DFT results

HfB₂ [P6/mmm, no. 191], Sc impurity, chemical potentials bounded by the elemental phases or spontaneous vacancy formation, competing compounds not considered by r²SCAN (remark: this method missed its lab check; may not be converged with the cell's size; this route is in doubt) => equilibrium Ea for Hf-vacancy-assisted diffusion from the ground-state site, Hf-rich 11.31 eV, equilibrium Ea for Hf-vacancy-assisted diffusion from the ground-state site, B-rich 8.10 eV